Simulation summary

According to PBEsol, the (010) face of ordered In₀.₂₅Al₀.₇₅As₀.₇₅Sb₀.₂₅ (No. 8) (6.3 Å film) has a calculated E_gap of 0.23 eV.